Simulation summary

Compound & Symmetry & System & Functional & Remark & Result \\
\hline
surface step CoCl* + H* → Co* + HCl* on the Co/Si-terminated CoSi(100) surface & - & - & r2SCAN+rVV10//rev-vdW-DF2 & this method puts whole depositions too far uphill; the energy of spin polarization is rev-vdW-DF2's; the slab's lower magnetic state isn't used & Δ$_{r}$E for separately adsorbed species 1.90 eV \\
Au$_{4}$Al & P2$_{1}$3 & r2SCAN structure & HSE06 + Boltzmann transport with a constant mean free path & the same calculation in r2SCAN missed its lab check; the mean Hall coefficient's sign depends on the scattering that is assumed & ordinary Hall coefficient R$_{0}$ in the weak-field limit at 295 K (negative for electron-like carriers) 2.75 ×10⁻¹⁰ m³/C \\